First-principles data

[r2SCAN+rVV10] otherwise H-passivated Si(001)-(2×1) surface, band of the rock of SiH3 bonded to Ge (2 modes per cell) at the reacting site after the step SiH3Cl(g) → SiH3* + Cl* (at neighbouring atoms of two dimers in one row (bare Ge and bare Ge)), 2.4 nm² cell (remark: not checked against measurements; the product may have lower forms): IIR per cell (E ⊥ surface) = 0.9 km/mol
[PBEsol at r2SCAN's lattice] hexagonal La2O3 (P-3m1), Si on La's site next to Y on La's site, charge +1, C1 but nearly Cs symmetry: interatomic distance d_Si–O from the defect Si, averaged over 4 adjacent O atoms = 1.669 angstrom
[r2SCAN on HSE06 geometries] beta-Si3N4, Tc dopant on a Si site, charge +2, spin 1/2, about Cs symmetry, nucleus: N with 2 Si at 1.78 to 1.79 Å and 1 Tc at 1.83 Å, 1.83 Å from the atom with the most spin: quadrupolar coupling constant CQ for nitrogen-14 = 0.86 MHz, Voronoi spin population of the atom = 0.012 electrons
[r²SCAN] alpha-quartz GeO2 (P3121, #152), complex formed by an Al dopant on a Ge site and a Si dopant on a Ge site, charge -1, C1 symmetry, local vibrational mode: the highest of 11, mainly a stretch of O-Si (remark: its lab check passed, but had no case like this): ²⁸Si→³⁰Si isotope shift of the harmonic frequency for the defect's Si atom = -9.8 1/cm, harmonic wavenumber shift Δν for ¹⁸O-for-¹⁶O substitution at one oxygen atom 1.59 Å from the defect's silicon = -36.8 1/cm
[r²SCAN] amorphous ternary oxide containing indium and zinc in a mole ratio of 1 to 3, Zn atom (bonded to 3 O; to 4 O without the defect; 1.77 Å from the defect) at an O vacancy with one H 4.1 Å away (charge -1; as H on metal; the missing O was bonded to 1 In and 3 Zn; the metals nearest to the vacant site are In at 1.4 Å, Zn at 1.8 Å, Zn at 2.1 Å, Zn at 2.7 Å and Zn at 3.3 Å) (remark: such values missed their lab check; a learned potential made the glass; it may ionize in a larger cell; metals trap two of the electrons, and in HSE06 such forms are almost never as stable as charge +1; the sign means little, as η is near 1): ⁶⁷Zn C_Q = -15.2 MHz, quadrupolar asymmetry = 0.97
[r²SCAN] amorphous In-Zn oxide (In:Zn = 2:1), O atom (bonded to 3 In and 1 Zn; 2.70 Å from the defect) at interstitial H (charge -1; as H on metal; nearest metals Zn at 1.7 Å, In at 1.9 Å, In at 2.7 Å, In at 3.1 Å and In at 3.2 Å) (remark: such values missed their lab check; a learned potential made the glass; usually not the lowest form at this charge): C_Q(¹⁷O) = 3.68 MHz, quadrupolar asymmetry = 0.62
[r2SCAN+rVV10 on rescaled r2SCAN geometries] TaN (P-6m2), interstitial P, most stable site, P takes a site of N and pushes that atom out, P next to 1 N and 6 Ta, host N displaced off the lattice sites, P taken from PH3 with release of H2 (remark: not checked against measurements; the small cell strains the interstitial, raising its energy): energy of solution ΔE_sol (ZPE not included) = 7.21 eV, heat of solution with the ZPE correction calculated in r2SCAN = 7.06 eV
[ωB97M-V//r2SCAN+rVV10] hydroxylated low-quartz SiO2(0001) with 9.7 geminal Si-OH per nm², etch step (*O)SiF3 + HF(g) + HF(g) → *OH + HF(g) + SiF4(g) (HF breaking the last Si-O back bond, with a second HF as the proton's relay; once the site has reacted with 1 HF), 1.44 nm² cell (remark: r2SCAN+rVV10 missed its lab check on barriers; a higher saddle may lie on the way; other bonds change too; the saddle covers only a later part of the step): Ea from the adsorbed state = 0.98 eV, TS energy relative to separated reactants = 0.01 eV, max_(i<j) (Ej − Ei) along the reaction path, including desorption = 0.98 eV
[HSE06] monoclinic ZrO2 (P21/c), C on O's site next to Cl on O's site, charge 0, spin 1/2, on the O site with 4 Zr at a mean 2.21 Å and the O site with 3 Zr at a mean 2.09 Å, about C1 symmetry, nucleus: O with 4 Zr at 2.14 to 2.36 Å, 2.76 Å from the atom with the most spin (remark: this charge is never the stable one): ¹⁷O principal hyperfine coupling constant (smallest in magnitude) = -2.29 MHz, principal component of A(¹⁷O) with the second-largest magnitude = -2.54 MHz, principal component of A(¹⁷O) with the largest absolute value = -10.1 MHz, A_iso^core(¹⁷O) = 1.92 MHz
[binary-encounter-Bethe (BEB) theory on G0W0 levels//ωB97X-D3(BJ)] gaseous AlI3, name: aluminium triiodide (remark: not checked against measurements): Maxwell-averaged electron ionisation rate coefficient ⟨σv⟩ at Te = 2 eV = 9.4e-16 m³/s, Maxwell-averaged electron ionisation rate coefficient ⟨σv⟩ at Te = 3 eV = 7.1e-15 m³/s, Maxwell-averaged electron ionisation rate coefficient ⟨σv⟩ at Te = 5 eV = 4e-14 m³/s, Maxwell-averaged electron ionisation rate coefficient ⟨σv⟩ at Te = 10 eV = 1.8e-13 m³/s
[r2SCAN+rVV10] ZnEt2 adsorbed on bare amorphous Al2O3, coverage 0.90 per nm², reacted: split into ZnC2H5 (on O) and C2H5 (on Al), 1 Zn-C bond opened (remark: not checked against measurements; one small patch, and a learned potential made the glass; other products may be lower): reactive adsorption energy relative to the gas-phase molecule (negative = exothermic) = -1.95 eV
[HSE06] an O vacancy near the interface of HfSiO4 on Si(001), 2.7 Å into the amorphous HfSiO4 from interface 1, the upper (001) face of Si against HfSiO4, total charge 0, reaction: the O vacancy + H2 → 2 H on its cations (remark: one path at one site in one model; an end point may not be fully relaxed; more than one step, with one saddle converged; not checked against measurements): forward activation energy = 0.69 eV
[r2SCAN+rVV10] antipolar orthorhombic (Pbca) Hf0.5Zr0.5O2 doped with 12.5 cat.% Sc, charge-compensated by oxygen vacancies on 3.12% of the O sites, clamped to the polar phase's (001) plane at -2% biaxial strain, in its own lowest orientation, one quasi-random Hf14Zr14Sc4O62 cell: average AIM (Bader) charge of Sc = 2.12 e, average AIM (Bader) charge of Hf = 2.72 e, average AIM (Bader) charge of Zr = 2.68 e, average AIM (Bader) charge of O = -1.36 e
[rev-vdW-DF2] interstitial F atom beneath the NiAl(100) surface with Al termination, 1.5 F atoms/nm², most stable site 2.15 to 4.3 Å deep: F z-coordinate relative to the top atoms of the clean slab (positive towards vacuum) = -4.15 angstrom, closest fluorine–aluminum contact distance = 1.84 angstrom, closest fluorine–nickel contact distance = 2.08 angstrom, net charge on fluorine (Bader partitioning) = -1.00 e
[optB88-vdW//rev-vdW-DF2] dissociation of adsorbed CH3NH into adsorbed CH3 and NH on the Al-terminated Ni2Al3(10-11) surface (remark: the same calculation in rev-vdW-DF2 missed its lab check): intrinsic activation energy of the surface step, from the adsorbed reactant = 2.16 eV
[binary-encounter-Bethe (BEB) theory on G0W0 levels//ωB97X-D3(BJ)] gaseous ScF, name: scandium monofluoride (remark: not checked against measurements; spin-contaminated): Maxwell-averaged electron ionisation rate coefficient ⟨σv⟩ at Te = 2 eV = 1.3e-15 m³/s, Maxwell-averaged electron ionisation rate coefficient ⟨σv⟩ at Te = 3 eV = 5.4e-15 m³/s, Maxwell-averaged electron ionisation rate coefficient ⟨σv⟩ at Te = 5 eV = 1.9e-14 m³/s, Maxwell-averaged electron ionisation rate coefficient ⟨σv⟩ at Te = 10 eV = 6.2e-14 m³/s
[HSE06 on r2SCAN geometries] amorphous InGaZnO4, O atom (bonded to 2 In and 2 Zn; to 2 In and 1 Zn without the defect; 2.67 Å from the defect) at an O vacancy holding one H (charge -1; as H on metal; the missing O was bonded to 1 Ga and 3 Zn; nearest metals Zn at 1.6 Å, Zn at 1.8 Å, Ga at 1.9 Å, Zn at 2.0 Å and In at 3.4 Å) (remark: such values missed their lab check; a learned potential made the glass; metals trap two of the electrons, and in HSE06 such forms are almost never as stable as charge +1): C_Q(¹⁷O) = -3.66 MHz
[PW6B95-D3(BJ)//ωB97X-D3(BJ)] gas-phase reaction WO(NH2)2F2 + NH3 → WO(NH2)3F + HF (remark: the same calculation in ωB97M-V missed its lab check on transition metals' reaction enthalpies): 298 K reaction enthalpy = 44.7 kJ/mol
[r²SCAN] Ta (P42/mnm, #136), one sulfur atom captured by a single vacancy, the lowest of the inequivalent Ta sites, S next to 8 Ta: d_min(S-Ta) = 2.56 angstrom, d(S–V_Ta) with the vacancy at the nearest ideal Ta site = 0.70 angstrom
[PBEsol on r2SCAN geometries] hafnium in place of an tungsten atom in amorphous WSi2, mean over sites (remark: not checked against measurements; a learned potential made the glass): substitutional energy with respect to bulk hafnium and bulk tungsten = -0.44 eV
[HSE06 on r2SCAN geometries] O-doped InSb (F-43m, 4.5×10²⁰ cm⁻³, 3.12% of Sb sites substituted), periodic array of neutral dopants, at the undoped r2SCAN+rVV10 lattice, no spin-orbit coupling (remark: not checked against measurements; its carriers are neither clearly free nor bound; the conduction band edge is ill-defined): shift of the lowest split CBM level upon doping = -0.845 eV, spectral weight of the lowest level of the split conduction band edge = 46 %, energy shift on doping of the second-lowest component of the split conduction band minimum = 0.449 eV, spectral weight (split conduction band edge, 2nd-lowest level) = 40 %, ΔE on doping (3rd-lowest sublevel of the split CB edge) = 1.417 eV, spectral weight of the third-lowest level of the split bottom of the conduction band = 8 %
[optB88-vdW//rev-vdW-DF2] elementary step CHC* → C2* + H* on the Al/Cu-terminated θ-CuAl2(101) surface (remark: the same calculation in rev-vdW-DF2 missed its lab check; the surface itself rearranges): intrinsic activation energy of the surface step, from the adsorbed reactant = 1.35 eV
[optB88-vdW//rev-vdW-DF2] H2O on acac-precovered Mo(110) (2.3 acac/nm²), 1.75 nm² cell, acac: acetylacetonate (remark: the same calculation in rev-vdW-DF2 missed its lab check on clean surfaces; the layer has a lower arrangement that the search missed; the clean surface's cell may differ in width): change in adsorption energy relative to the clean surface (positive = weaker binding) = -0.15 eV
[HSE06 on r2SCAN geometries] amorphous 2:3:1 indium-gallium-zinc oxide, O atom (bonded to 1 In, 1 Ga and 2 Zn at 1.84 to 2.19 Å), defect-free, quenched sample 7 (remark: such values missed their lab check; a learned potential made the glass): C_Q(¹⁷O) = -5.06 MHz
[r2SCAN-D4/SMD//B3LYP-D4] the aqueous cleavage of the Si-H bond of SiH(GeH3)2-H (a cluster model of SiGe) by OH⁻ with N(CH3)4⁺, 3 further explicit waters, etchant at 1 mol/L, its parts already together, associative path (remark: this method missed its lab check; rough, as its top isn't a saddle): activation free energy at 25 °C (largest rise from the reactants or any earlier minimum) = 65.3 kJ/mol, lg(k/s⁻¹) per bond from Eyring theory at 25 °C and c(preassociated etchant) = 1 mol/L = 1.4
[PBEsol] Rh (Fm-3m, #225), random distribution of Ta on the Rh sublattice, 12.0 per 100 lattice sites: r.m.s. atomic displacement √⟨u²⟩ relative to the lattice sites = 0.06 angstrom, largest principal strain against the equal-volume perfect lattice in any cell, good to 2 points = 0.2 %
[r2SCAN+rVV10] H-saturated diamond(100)-(2×1) dimer rows, one H per dimer atom, etch step (*C)2(*CH)CH + H2O2(g) → (*C)2CH(OH) + *CH(OH) (H2O2 breaking the C-C dimer bond), 1.01 nm² cell: zero-point correction to ΔEr, infinitely separated reactants to product = 0.22 eV
[harmonic transition-state theory on RPBE//rev-vdW-DF2] H2O2* dissociation to 2 OH* on the Ir(111) surface covered with 7.8 CO per nm², 1.03 nm² cell (remark: the layer rearranges into a higher form than its reference, and a lower one may exist; the reactant is unbound in this method, so this means little): log₁₀ of the forward rate constant kf (s⁻¹) at 200 °C = 10.9, log₁₀ of the forward rate constant kf (s⁻¹) at 300 °C = 11.2, log₁₀ of the forward rate constant kf (s⁻¹) at 400 °C = 11.4
[RPBE on rescaled r2SCAN geometries] MoP (P-6m2, #187), V_Mo–C complex, C next to 3 P and 1 Mo (remark: not checked against measurements): Eb of interstitial C to the vacancy (no ZPE, Eb > 0 for attraction) = 1.59 eV, C–vacancy binding energy (relative to interstitial C, positive for attraction, with r2SCAN ZPE correction) = 1.55 eV
[r²SCAN] amorphous 5:1:3 indium-gallium-zinc oxide, O atom (bonded to 2 In and 1 Zn; to 2 In and 2 Zn without the defect; 2.73 Å from the defect) at an O vacancy holding one H (charge -1; as H on metal; the missing O was bonded to 1 In, 1 Ga and 1 Zn; nearest metals Zn at 1.5 Å, In at 2.1 Å, Ga at 2.5 Å, Zn at 3.3 Å and Zn at 3.4 Å) (remark: not checked against measurements; a learned potential made the glass; it may ionize in a larger cell; metals trap two of the electrons, and in HSE06 such forms are almost never as stable as charge +1; without the cell's charged background, about 0.2 eV higher per unit of positive charge; with the core hole its sign may differ): initial-state O 1s binding energy relative to the average for oxygen in the defect-free film = -0.49 eV, initial-state oxygen 1s core-electron binding energy minus that of the same atom without the defect = -0.36 eV
[ωB97M-V//ωB97X-D3(BJ)] the gas-phase oxygen transfer Rh(Me-amd)(CO)2 + N2O → RhO(Me-amd)(CO)2 + N2, Me-amd: N,N'-dimethylacetamidinate (remark: this method missed its lab check on transition metals' reaction enthalpies; a species has a lower, rearranged form): 298 K reaction enthalpy = 47.4 kJ/mol, Gibbs free energy of reaction at 100 °C and 1 bar = 44.4 kJ/mol, Gibbs free energy of reaction at 200 °C and 1 bar = 43.5 kJ/mol, Gibbs free energy of reaction at 300 °C and 1 bar = 42.6 kJ/mol, Gibbs free energy of reaction at 400 °C and 1 bar = 41.6 kJ/mol
[harmonic transition-state theory on RPBE//rev-vdW-DF2] H2O* + I* -> HI* + OH* on Al/Cu-terminated η2 CuAl (001) (lattice parameters b < c < a) (remark: a lower minimum lies just before the saddle): log10 of the forward rate constant in site⁻¹ s⁻¹ at 200 °C and unit coverages = 4.8, log10 of the forward rate constant in site⁻¹ s⁻¹ at 300 °C and unit coverages = 6.4, log10 of the forward rate constant in site⁻¹ s⁻¹ at 400 °C and unit coverages = 7.5